Computed values

DFT-HSE06 gives the point defect Pd_i in ordered Hf0.5Zr0.5O2 in P2_1, no. 4 (an ordered alloy, with the pure elements as reservoirs) (remark: a lower state may be missing; a hybrid suits this metal reservoir poorly; not checked against measurements) an E_f(q = -3, E_F = E_VBM) of 19.26 eV and an E_f(q = -4, E_F = E_VBM) of 24.47 eV.
PBEsol on rescaled RPBE geometries predicts that interstitial P in Co in Fm-3m (ferromagnetic, under 1 bar of P2, if no compound forms) (remark: not checked against measurements) has a log10 of the phosphorus solubility (atoms per host atom) at 100 °C of -6.3, a log10 of the phosphorus solubility (atoms per host atom) at 400 °C of -5.3 and a log10 of the phosphorus solubility (atoms per host atom) at 800 °C of -4.8.
RPBE on rescaled r2SCAN geometries predicts that an isolated 2.4 nm thick (0001) slab of TaSi2 (tantalum disilicide) in P6_222, no. 180 (11 atomic layers, 300 K, current along [10-10]) (remark: not checked against measurements) has a ballistic Landauer conductance per unit width at μ − E_F = -0.2 eV of 11.3 G₀/nm, a ballistic Landauer conductance per unit width at μ − E_F = -0.1 eV of 12.2 G₀/nm, a ballistic Landauer conductance per unit width at μ − E_F = +0.1 eV of 12.3 G₀/nm and a ballistic Landauer conductance per unit width at μ − E_F = +0.2 eV of 11.7 G₀/nm.
HSE06-D3(BJ)//r2SCAN+rVV10 with a CCSD(T) cluster correction predicts that the reaction SiH3(g) + H* → SiH4(g) (abstraction by a radical) at a surface Si atom that is rebonded to a step on H-terminated Si(001)-(2×1) with rebonded SB steps (4.73 nm² cell) (remark: not checked against measurements) has a net reaction energy including product desorption, from separated reactants to separated products of -0.54 eV, an energy change from separated reactants to products still adsorbed on the surface of -0.82 eV and an energy of desorption of the gaseous product of 0.28 eV.